DFT results

Compound & Space group & System & Method & Remark & Result \\
\hline
Pt$_2$B & - & (10$\bar{1}$1)-oriented film, thickness ≈ 10 Å, Ni substituted for the outermost Pt & PBEsol & - & mean distance to the closest neighbouring atom 2.077 Å; vertical distance between the top and bottom atoms 7.955 Å; nearest-neighbor distance between a substituted site and the rest of the film 1.989 Å \\
BaAs$_3$ & P2$_1$/c & - & LDA & doubtful: it includes the strain energy of another functional's geometry & formation enthalpy -0.64 eV per atom \\
W2SSe2Te & P3m1 & neutral W vacancy (next to 3 Se and 3 Te), 24-atom cell & HSE06+D3(BJ) & - & largest local spin magnetic moment μ$_{spin}$ 0.000 μ_B \\
(1 1 0) Nb$_5$W$_4$Mo surface & P4/mmm & 9.1 Å thick film & HSE06 & doubtful: it includes the strain energy of another functional's geometry & specific surface energy 2.96 J/m^2 \\